Q: What does PBEsol give for Zn3PI3 in Pm, No. 6?
A: The ΔH_f is -0.56 eV atom⁻¹.

Q: What does SCAN+rVV10 give for ZrTaMoSi6 in P2, No. 3 (remark: doubtful: it includes the strain energy of another functional's geometry)?
A: The ΔH_f is -0.44 eV atom⁻¹.